Simulation summary

Crystal	Case	Functional	Remark	Quadrupole coupling C_Q of ¹⁷O [MHz]
amorphous InGaZnO4 of low density (5.53 g/cm³)	O atom (bonded to 3 In and 1 Ga at 1.93 to 2.43 Å), defect-free, quenched sample 4	r²SCAN with semicore states	such values missed their lab check; a learned potential made the glass	2.81